Computed values

trigonal Al3GaN2P2 in #156 by PET-OMat-S (machine-learned potential) => lowest zone-centre optic mode frequency (negative when imaginary) 76.85 cm^-1
CdCu in P-6m2, on the lattice of AuCu by mBEEF => DOS near EF (about ±0.2 eV) 0.283 states/eV per atom, mean carrier speed at the Fermi energy 12.14 10⁵ m/s
monoclinic Au2LiNaF8 in #12 by PBE0 (remark: without LO-TO splitting) => highest-frequency Γ mode without LO–TO splitting 619 cm^-1
ferroelectric orthorhombic HfO2, uniaxially strained by +0.5% along [100] by HSE06 => calculated band-gap energy 6.09 eV; vs expt.: unstrained HfO2 (phase not stated): band gap 5.8 eV
orthorhombic Pt5Fe in #65 by PET-OMat-S (machine-learned potential) => polycrystalline shear modulus in the Voigt-Reuss-Hill approximation 72.80 GPa, E_VRH 191.8 GPa, Hill-averaged Poisson ratio 0.318, polycrystalline longitudinal elastic wave velocity vl 3.799 km/s, speed of sound (shear waves, polycrystal) 1.965 km/s, Debye temperature derived from elastic moduli 264.7 K
tetragonal NiAgP in #129 by GGA-PBEsol => enthalpy of formation -0.18 eV per atom
cubic ReBa2KO6 in #225 by GGA-PBEsol (remark: doubtful: the cell is unstable against strain in DFT) => K0 87 GPa
monoclinic Zn2Sb2O7 in #12 by PBEsol+D3(BJ) (remark: doubtful: it includes the strain energy of another functional's geometry) => enthalpy of formation -1.35 eV per atom
monoclinic AgGaTe4 in #10, under an applied pressure of 1 GPa by GGA-PBEsol => lowest zone-centre optic mode frequency (negative when imaginary) 52.28 cm^-1
rhombohedral Bi2Sn2STe4 in #160 by rVV10 => enthalpy of formation -0.28 eV per atom
trigonal KPS2 in #164 by HSE06 => onset energy of strong light absorption (abs. coeff. 10/μm) 2.097 eV, reflectance (589 nm) 38.65 %, index of refraction n for 589 nm light 4.226, imaginary part of the refractive index at 589 nm 0.491, index of refraction n for 193 nm light 1.320, imaginary part of the refractive index at 193 nm 2.527
KTlS in P21/m by PBEsol+D3(BJ) => enthalpy of formation -0.81 eV per atom
monoclinic ZrHf2Se5Te in #8 by r²SCAN+D3(BJ) => mean interatomic distance between hafnium and its 6 nearest neighbouring atoms 2.720 Å
cubic ZrHf3C4 in #221 by HSE06 => enthalpy of formation -1.05 eV per atom
tetragonal In2Ru4Lu5Y in #139 by r²SCAN => mass per unit volume 10.71 g/cm^3, avg. NN distance rNN 2.916 Å, lattice parameter a 4.806 Å, length of lattice vector c 21.46 Å, mean interatomic distance between yttrium and its 13 nearest neighbouring atoms 3.103 Å, mean interatomic distance between lutetium and its 13 nearest neighbouring atoms 3.144 Å
WPd3 in I4/mmm, +2% uniaxial strain along [110], other dimensions held by HSE06 => lowest zone-centre optic mode frequency (negative when imaginary) 102.5 cm^-1